Computed values

1. native oxide of molybdenum, modeled as amorphous MoO3 with 4.1 OH per nm², butanethiol adsorbed, 1.46 nm² of surface per supercell: transition-state theory on HSE06-D3(BJ)//r2SCAN+rVV10 (remark: not checked against measurements; one patch of a glass that a learned potential made) Arrhenius activation energy of molecular desorption (250 °C) 0.72 eV, log10 of the rate constant of molecular desorption in s⁻¹ (150 °C) 9.2, log10 of the rate constant of molecular desorption in s⁻¹ (250 °C) 10.8, log10 of the rate constant of molecular desorption in s⁻¹ (350 °C) 11.9, log10 of the rate constant of molecular desorption in s⁻¹ (450 °C) 12.7
2. SiCl4 on a fluorinated rutile SnO2(110) slab with 4.7 terminal and 4.7 bridging F per square nanometre, not dissociated, surface concentration 0.78E14 cm-2: RPBE-D3//r2SCAN+rVV10 (remark: not checked against measurements; depends on the slab's thickness; at best metastable, as a reacted form is lower in r2SCAN+rVV10) adsorption energy (negative if bound) -0.35 eV
3. gaseous GeH2Et2, name: diethylgermane: binary-encounter-Bethe (BEB) theory on Hartree-Fock orbitals with an ωB97M-V threshold (remark: not checked against measurements) peak total electron-impact ionization cross section 15.2 Å², electron energy at the peak of the ionization cross section 70 eV
4. hydroxylated (101) surface of α-cristobalite SiO2, 4.9 OH nm⁻², all single silanols, reaction Hf-O-H* + HfCl4 → Hf-O-HfCl3* + HCl (next cycle's ligand exchange; following O-H* + HfCl4 → O-HfCl3* + HCl and then O-HfCl3* + H2O → O-HfCl2(OH)* + HCl and then O-HfCl2(OH)* + H2O → O-HfCl(OH)2* + HCl and then O-HfCl(OH)2* + H2O → O-Hf(OH)3* + HCl; the grafted Hf is bonded to one O and one OH of the surface), slab model with a 1.63 nm² lateral cell: r2SCAN+rVV10 zero-point correction to the activation barrier (from the adsorbed state) -0.12 eV, zero-point correction to the transition-state energy (relative to the separated reactants) -0.09 eV, zero-point correction to the adsorption energy before reaction 0.04 eV, zero-point correction to the reaction energy (from the separated reactants to the separated products) -0.11 eV
5. B on Si's site with added H near the interface of HfO2/SiO2 on Si0.75Ge0.25(001) strained to Si, Si0.75Ge0.25 side, 3.1 Å from interface 1, i.e. the upper (001) face of Si0.75Ge0.25 meeting SiO2: TASK (remark: one site in one model; the same calculation in HSE06 missed its lab check) transition level above valence band of Si0.75Ge0.25 (0/-1) 0.84 eV
6. a 3-atom Ag cluster on TiN(111), with a full layer of F in the places of the next N, lowest flat-lying form: r2SCAN+rVV10 (remark: an idealized termination) shortest Ag-Ag distance within the cluster 2.66 Å, shortest distance to a surface F atom 2.78 Å, net Bader charge on the cluster 0.67 e, net Hirshfeld spin moment on the cluster 0.0 μB, adhesion energy against the free cluster frozen in this shape (positive if bound) 0.80 eV
7. amorphous InGaZnO4 with 6.9 OH per nm², C atom (bonded to H, 2 C and Hf; one of 5 alike) of intact adsorbed HfCp(NMe2)3, coverage 0.86 per nm²: r2SCAN ΔSCF on r2SCAN+rVV10 geometries (remark: its lab check passed, but had no case like this; one small patch, and a learned potential made the glass; the surface is metastable, as it has a lower form) core-level C 1s binding energy (from the vacuum level of the adsorbate-free surface, calibrated to one measured line) 289.53 eV
8. hydroxylated monoclinic ZrO2(-111), with 4.5 bridging OH per nm², carrying the product of O-H* + MoO2Cl2 → O-MoO2Cl* + HCl, H2 adsorbed, 1.33 nm² cell, gas at 10 Pa: transition-state theory on HSE06-D3(BJ)//r2SCAN+rVV10 (remark: not checked against measurements; the precursor's own reaction is doubtful) log10 of the equilibrium fractional coverage by the intact molecule, ignoring reactions (250 °C) -7.8